crystal; symmetry; case; functional; remark; result; measured
Cl6 Sn1 Zn1; R-3, No. 148; -; PBEsol; -; "volumetric mass density 3.629 g/cm³; average nearest-neighbor distance 2.454 Å; lattice constant a 6.140 Å; cell parameter along the c axis 16.68 Å; mean distance between the chlorine site and the 2 closest atoms 2.458 Å"; -
Ca1 P1 Rh1; P42/mmc, No. 131; -; r2SCAN; -; "volumetric mass density 4.188 g/cm³; average nearest-neighbor distance 2.392 Å; lattice constant a 4.335 Å; cell parameter along the c axis 7.340 Å; mean distance between the phosphorus site and the 2 closest atoms 2.168 Å"; -
Al6 Zr1; Fm-3m, No. 225; -; r2SCAN; -; "volumetric mass density 3.231 g/cm³; average nearest-neighbor distance 2.844 Å; lattice constant a 8.043 Å; mean distance between the aluminum site and the 10 closest atoms 2.844 Å"; -
Au1 In3 Sr1; I4mm, No. 107; -; r2SCAN; -; "volumetric mass density 7.916 g/cm³; average nearest-neighbor distance 2.906 Å; lattice constant a 4.606 Å; cell parameter along the c axis 12.44 Å; mean distance between the gold site and the 5 closest atoms 2.797 Å"; -
F4 Fe1 K2 O2; C2/m, No. 12; -; HSE06; -; "volumetric mass density 3.080 g/cm³; lattice angle β of the conventional cell 90.65 degrees"; -
Pt2 Ta3; I4/mmm, No. 139; -; r2SCAN; -; "volumetric mass density 18.23 g/cm³; average nearest-neighbor distance 2.744 Å; lattice constant a 3.346 Å; cell parameter along the c axis 15.19 Å; mean distance between the platinum site and the 14 closest atoms 2.976 Å"; -
Nb1 Pt1 Sn2 Te8; P3m1, No. 156; -; rev-vdW-DF2; -; "volumetric mass density 7.459 g/cm³; average nearest-neighbor distance 2.882 Å; lattice constant a 4.013 Å; cell parameter along the c axis 24.68 Å; mean distance between the niobium site and the 6 closest atoms 2.868 Å"; -
Bi1 In3 Ni2; Fmm2, No. 42; -; PBEsol; -; "volumetric mass density 9.855 g/cm³; average nearest-neighbor distance 2.731 Å; lattice constant a 5.421 Å; b lattice parameter 9.050 Å; cell parameter along the c axis 9.215 Å; mean distance between the nickel site and the 10 closest atoms 2.751 Å"; -
C3 In4; R-3m, No. 166; -; r2SCAN; -; "volumetric mass density 6.910 g/cm³; average nearest-neighbor distance 2.235 Å; lattice constant a 3.749 Å; cell parameter along the c axis 29.34 Å; mean distance between the indium site and the 4 closest atoms 2.356 Å"; -
Ba3ScPt4; P4/mmm; -; PBEsol; -; "volumetric mass density 10.79 g/cm³; average nearest-neighbor distance 3.032 Å; lattice constant a 3.543 Å; cell parameter along the c axis 15.17 Å; mean distance between the barium site and the 14 closest atoms 3.417 Å"; -
As2 Ga3 N1; I-4m2, No. 119; -; r2SCAN; -; "volumetric mass density 5.606 g/cm³; average nearest-neighbor distance 2.248 Å; lattice constant a 3.755 Å; cell parameter along the c axis 15.67 Å; mean distance between the nitrogen site and the 4 closest atoms 2.106 Å"; -
Co4 Cu3 Pd1; P-6m2, No. 187; -; PBEsol; -; "volumetric mass density 9.707 g/cm³; average nearest-neighbor distance 2.480 Å; lattice constant a 5.008 Å; cell parameter along the c axis 4.197 Å; mean distance between the copper site and the 12 closest atoms 2.523 Å"; -
Ge1 La1 O1 Zn2; Cmcm, No. 63; -; r2SCAN; -; "volumetric mass density 6.944 g/cm³; average nearest-neighbor distance 2.301 Å; lattice constant a 3.931 Å; b lattice parameter 11.19 Å; cell parameter along the c axis 7.789 Å; mean distance between the oxygen site and the 2 closest atoms 2.049 Å"; -
Cd4Hg6TeS3Se6; Pm; -; PBEsol; -; "volumetric mass density 6.931 g/cm³; average nearest-neighbor distance 2.609 Å; lattice constant a 7.456 Å; b lattice parameter 4.303 Å; cell parameter along the c axis 17.73 Å; lattice angle β of the conventional cell 98.05 degrees"; -
F6 K2 Sc1 Tl1; R3, No. 146; -; PBEsol; -; "volumetric mass density 4.091 g/cm³; average nearest-neighbor distance 2.204 Å; lattice constant a 6.444 Å; cell parameter along the c axis 29.90 Å; mean first-shell distance at the F site 2.020 Å"; -
Mo2 S5 Te3 W2; P3m1, No. 156; -; r2SCAN+D3(BJ); -; "volumetric mass density 7.494 g/cm³; average nearest-neighbor distance 2.490 Å; lattice constant a 3.295 Å; cell parameter along the c axis 25.98 Å; mean first-shell distance at the W site 2.429 Å"; -
Hg4 Pb1 S5; P3m1, No. 156; -; r2SCAN; -; "volumetric mass density 6.992 g/cm³; average nearest-neighbor distance 2.597 Å; lattice constant a 4.221 Å; cell parameter along the c axis 36.01 Å; mean distance between the lead site and the 4 closest atoms 2.846 Å"; -
Sc3Ag2Hg; P4/mmm; -; r2SCAN; -; "volumetric mass density 7.475 g/cm³; average nearest-neighbor distance 2.970 Å; lattice constant a 3.439 Å; cell parameter along the c axis 10.35 Å; mean distance between the silver site and the 8 closest atoms 2.963 Å"; -
Co4 Rh1 Ti3; R-3m, No. 166; -; r2SCAN; -; "volumetric mass density 8.034 g/cm³; average nearest-neighbor distance 2.392 Å; lattice constant a 4.104 Å; cell parameter along the c axis 20.50 Å; mean distance between the rhodium site and the 14 closest atoms 2.689 Å"; -
Ni3AuCu2; P6/mmm; -; r2SCAN; -; "volumetric mass density 9.928 g/cm³; average nearest-neighbor distance 2.443 Å; lattice constant a 4.946 Å; cell parameter along the c axis 3.949 Å; mean distance between the copper site and the 9 closest atoms 2.576 Å"; -
As2 B3 N1; P3m1, No. 156; -; r2SCAN; -; "volumetric mass density 4.848 g/cm³; average nearest-neighbor distance 1.831 Å; lattice constant a 3.174 Å; cell parameter along the c axis 15.41 Å; mean first-shell distance at the B site 1.922 Å"; -
Hf1 N4 Ti2 Y1; P2/m, No. 10; -; r2SCAN; -; "volumetric mass density 7.794 g/cm³; average nearest-neighbor distance 2.189 Å; lattice constant a 5.449 Å; b lattice parameter 3.157 Å; cell parameter along the c axis 5.505 Å; lattice angle β of the conventional cell 109.4 degrees"; -
Mn2Mg5Ga; Pbam; -; r2SCAN; -; "volumetric mass density 3.307 g/cm³; average nearest-neighbor distance 2.930 Å; lattice constant a 6.031 Å; b lattice parameter 12.04 Å; cell parameter along the c axis 4.166 Å; mean distance between the magnesium site and the 12 closest atoms 2.998 Å"; -
Au1 Ge1 Sb1; P213, No. 198; -; PBEsol; -; "volumetric mass density 9.934 g/cm³; average nearest-neighbor distance 2.622 Å; lattice constant a 6.396 Å; mean distance between the germanium site and the 4 closest atoms 2.614 Å"; -
cubic LaAlO3; Pm-3m; -1% biaxial strain in the (001) plane; r2SCAN; -; "volumetric mass density 6.638 g/cm³; average nearest-neighbor distance 2.035 Å; shortest bond length from O to its first coordination sphere 1.873 Å; d_max from O to its first coordination shell 1.906 Å; strain perpendicular to the (001) plane 0.765 %"; unstrained LaAlO3 (rhombohedral perovskite, R-3c): density = 6.51 g/cm³
scheelite-type BiAsO4; -; -; HSE06; -; "volumetric mass density 7.606 g/cm³; average nearest-neighbor distance 1.822 Å; lattice constant a 5.100 Å; cell parameter along the c axis 11.68 Å; mean distance between the arsenic site and the 4 closest atoms 1.703 Å"; density = 7.64 g/cm³ (tetrarooseveltite, scheelite type, from X-ray cell), a = 5.08, c = 11.7 Å (tetragonal)
Ni2 Pt2 Rh1 Ru3; I4mm, No. 107; -; r2SCAN; -; "volumetric mass density 14.29 g/cm³; average nearest-neighbor distance 2.598 Å; lattice constant a 3.797 Å; cell parameter along the c axis 14.73 Å; mean distance between the rhodium site and the 12 closest atoms 2.628 Å"; -
NF; P-1; -; rev-vdW-DF2; doubtful; "volumetric mass density 1.679 g/cm³; lattice constant a 3.723 Å; b lattice parameter 3.770 Å; cell parameter along the c axis 4.750 Å"; -
SrCaSn4; P2/m; -; r2SCAN; -; "volumetric mass density 5.245 g/cm³; average nearest-neighbor distance 3.024 Å; lattice constant a 5.365 Å; b lattice parameter 4.540 Å; cell parameter along the c axis 7.832 Å; lattice angle β of the conventional cell 90.24 degrees"; -
P1 Sb1 Si1 Zn1; I212121, No. 24; -; PBEsol; -; "volumetric mass density 4.513 g/cm³; average nearest-neighbor distance 2.389 Å; lattice constant a 5.630 Å; b lattice parameter 5.727 Å; cell parameter along the c axis 11.24 Å; mean distance between the phosphorus site and the 4 closest atoms 2.353 Å"; -
W3In; P4/mmm; -; r2SCAN; -; "volumetric mass density 16.18 g/cm³; average nearest-neighbor distance 2.767 Å; lattice constant a 3.357 Å; cell parameter along the c axis 6.069 Å; mean first-shell distance at the W site 2.873 Å"; -
Co1 Cu1 Ir1 Ti1; Pmmm, No. 47; -; PBEsol; -; "volumetric mass density 12.03 g/cm³; average nearest-neighbor distance 2.580 Å; lattice constant a 3.545 Å; b lattice parameter 3.750 Å; cell parameter along the c axis 3.766 Å; mean distance between the iridium site and the 12 closest atoms 2.608 Å"; -